Calculated properties

orthorhombic AlB2P3 [Cmcm, orthorhombic] / rev-vdW-DF2 / volume 17.6 A^3/atom